DFT results

crystal, space group, system, functional, remark, result
Ti2W3Sn, No. 65, -, DFT-r2SCAN, -, "near-Fermi-level density of states (DOS, window half-width ≈ 0.2 eV) 0.866 states/eV per atom"
ReNi7, No. 187, -, SCAN, -, "near-Fermi-level density of states (DOS, window half-width ≈ 0.2 eV) 1.300 states/eV per atom"
NbSn2Se2Te4, No. 156, -, DFT (LDA), -, "near-Fermi-level density of states (DOS, window half-width ≈ 0.2 eV) 0.766 states/eV per atom"
PdCu2Si, No. 119, -, DFT-PBEsol, -, "near-Fermi-level density of states (DOS, window half-width ≈ 0.2 eV) 0.405 states/eV per atom; energy difference ΔE with respect to the I4/mmm phase -0.67 meV/atom"
VTi2Si2C5, No. 156, -, DFT-HSE06, -, "near-Fermi-level density of states (DOS, window half-width ≈ 0.2 eV) 0.200 states/eV per atom; electron spin polarization in an energy window around E_F 79.26 %; largest local magnetic moment (spin contribution) 0.438 μB"
Al3NAs2, Imm2, -, WC, -, "near-Fermi-level density of states (DOS, window half-width ≈ 0.2 eV) 0.035 states/eV per atom"
Mg2Y3Sn, No. 164, -, DFT-r2SCAN, -, "near-Fermi-level density of states (DOS, window half-width ≈ 0.2 eV) 0.598 states/eV per atom; polycrystalline shear modulus in the Voigt-Reuss-Hill approximation 30.59 GPa; isotropic Young's modulus in the Voigt–Reuss–Hill (VRH) scheme 77.00 GPa; elastic stiffness coefficient c11 111.6 GPa; elastic stiffness coefficient c12 32.65 GPa; elastic stiffness coefficient c13 17.58 GPa"
TaCo4Al5, No. 123, +1% biaxial (001) strain at constant perpendicular cell length, HISS, -, "near-Fermi-level density of states (DOS, window half-width ≈ 0.2 eV) 0.228 states/eV per atom"
Cu2HgGeSeTe3, No. 8, +2.4% biaxial (001) strain at constant perpendicular cell length, DFT-r2SCAN, -, "near-Fermi-level density of states (DOS, window half-width ≈ 0.2 eV) 0.068 states/eV per atom; strain energy 10.22 meV/atom; average in-plane stress (σ_xx + σ_yy)/2 (tensile > 0) 2.491 GPa"
GdSc2ZnN, No. 123, external pressure of 7.5 GPa, LDA+U, -, "near-Fermi-level density of states (DOS, window half-width ≈ 0.2 eV) 0.732 states/eV per atom; electron spin polarization in an energy window around E_F -17.95 %; largest local magnetic moment (spin contribution) 6.956 μB"
inverse Heusler Mn2CoGe, -, -2.25% biaxial (001) strain at constant perpendicular cell length, WC, -, "near-Fermi-level density of states (DOS, window half-width ≈ 0.2 eV) 0.794 states/eV per atom; mean Fermi speed 1.262 10⁵ m/s; electron spin polarization in an energy window around E_F 97.80 %; largest local magnetic moment (spin contribution) 2.449 μB"
Sr2Ni2As2N, No. 12, uniaxially strained by +1% along [001], DFT-HSE06, -, "near-Fermi-level density of states (DOS, window half-width ≈ 0.2 eV) 0.421 states/eV per atom"
Ag4Zn5Al, No. 123, -, MS-B86bl, doubtful, "near-Fermi-level density of states (DOS, window half-width ≈ 0.2 eV) 0.264 states/eV per atom"
Zr2NiAs2, P63/mmc, -, MS-PBEl, -, "near-Fermi-level density of states (DOS, window half-width ≈ 0.2 eV) 0.185 states/eV per atom"
PtRuGeSi, No. 6, -, DFT-PBEsol, -, "near-Fermi-level density of states (DOS, window half-width ≈ 0.2 eV) 0.146 states/eV per atom"
TiRhPdGa, No. 216, -, DFT-PBEsol, -, "near-Fermi-level density of states (DOS, window half-width ≈ 0.2 eV) 0.872 states/eV per atom; mean Fermi speed 2.683 10⁵ m/s"
CuZrP2, No. 129, external pressure of 3 GPa, DFT-HSE06, -, "near-Fermi-level density of states (DOS, window half-width ≈ 0.2 eV) 0.258 states/eV per atom"
Ba3Sr5Mg, No. 44, under biaxial strain of +0.75% in the (010) plane, MS1, -, "near-Fermi-level density of states (DOS, window half-width ≈ 0.2 eV) 1.057 states/eV per atom"
CrFe5Al2, No. 139, "+2.4% strain along [001], no Poisson relaxation", DFT-PBEsol, -, "near-Fermi-level density of states (DOS, window half-width ≈ 0.2 eV) 0.932 states/eV per atom; electron spin polarization in an energy window around E_F 32.96 %; largest local magnetic moment (spin contribution) 2.241 μB; E_MCA (positive: easy axis, negative: easy plane) 0.006 meV/atom; E_MCA/V (easy axis positive) 0.090 MJ/m³; M_orb for the most magnetic atomic species 0.022 μB"
Ti4TaC5, No. 87, external pressure of 5 GPa, TM, -, "near-Fermi-level density of states (DOS, window half-width ≈ 0.2 eV) 0.212 states/eV per atom"
W3Si2, P4/mbm, "+2% biaxial strain in the (001) plane, other dimensions held", vdW-DF-cx, -, "near-Fermi-level density of states (DOS, window half-width ≈ 0.2 eV) 0.539 states/eV per atom"
Ca2Cu3AlSn4, No. 115, -, DFT-PBEsol, -, "near-Fermi-level density of states (DOS, window half-width ≈ 0.2 eV) 0.251 states/eV per atom"
Gd2C, No. 166, uniaxially strained by -3% along [0001], DFT-r2SCAN, -, "near-Fermi-level density of states (DOS, window half-width ≈ 0.2 eV) 0.514 states/eV per atom; mean Fermi speed 3.305 10⁵ m/s; electron spin polarization in an energy window around E_F 19.53 %; largest local magnetic moment (spin contribution) 7.208 μB; strain energy 4.237 meV/atom; uniaxial stress (+ tensile, − compressive) -1.018 GPa"
Pt2CoAl3, P4/mmm, -, WC, -, "near-Fermi-level density of states (DOS, window half-width ≈ 0.2 eV) 0.534 states/eV per atom"
SrAg3Ga2, P6/mmm, -, AM05, -, "near-Fermi-level density of states (DOS, window half-width ≈ 0.2 eV) 0.475 states/eV per atom"
Pd3Pb4, No. 12, cell parameters taken from Pd3Sn4, DFT-r2SCAN, -, "near-Fermi-level density of states (DOS, window half-width ≈ 0.2 eV) 0.396 states/eV per atom"
TaNiGa, No. 63, -, DFT-PBEsol, -, "near-Fermi-level density of states (DOS, window half-width ≈ 0.2 eV) 0.430 states/eV per atom"
Pd2CuSn, P4/mmm, -, r2SCAN+rVV10, -, "near-Fermi-level density of states (DOS, window half-width ≈ 0.2 eV) 0.373 states/eV per atom; mean Fermi speed 7.245 10⁵ m/s"
Ni3AuSn3, No. 8, -, DFT-HSE06, -, "near-Fermi-level density of states (DOS, window half-width ≈ 0.2 eV) 0.347 states/eV per atom"
MoW2Se3Te3, No. 156, external pressure of 3 GPa, r2SCAN-L, -, "near-Fermi-level density of states (DOS, window half-width ≈ 0.2 eV) 0.358 states/eV per atom"
TiAl2, No. 59, -, DFT (LDA), -, "near-Fermi-level density of states (DOS, window half-width ≈ 0.2 eV) 0.733 states/eV per atom"
Sr2Hg3ZnGa4, No. 115, -, WC, -, "near-Fermi-level density of states (DOS, window half-width ≈ 0.2 eV) 0.328 states/eV per atom"